DFT results

AgSbSe3 (space group Cmcm, #63) by PBEsol => volume 23.8 Å^3/atom
LiFe2SiP (space group I4mm, #107) by vdW-DF2 => volume 14.1 Å^3/atom
Cd-In-Bi compound Cd2InBi (space group P4/mmm, #123) by HSE12s => volume 26.4 Å^3/atom
Li2HgBr4 (space group I-42m), at 0.5 GPa by WC => volume 26.1 Å^3/atom